Crystal, Case, Method, Remark, Initial-state Ga 1s binding-energy shift (relative to its element's mean in the defect-free film) [eV], Initial-state Ga 1s binding-energy shift (relative to the same atom without the defect) [eV]
low-density a-InGaZnO4 model with ρ = 5.24 g·cm⁻³, "Ga atom (bonded to 4 O; 3.04 Å from the defect) at an O vacancy holding two H (charge +2; as one H on metal and a hydroxyl; the missing O was bonded to 2 Ga and 1 Zn; nearest metals Ga at 1.7 Å, Ga at 1.9 Å, In at 4.0 Å, Ga at 4.0 Å and Zn at 4.2 Å)", DFT-r2SCAN, "not checked against measurements; a learned potential made the glass; without the cell's charged background, about 0.2 eV higher per unit of positive charge; with the core hole its sign may differ", 0.13, 0.22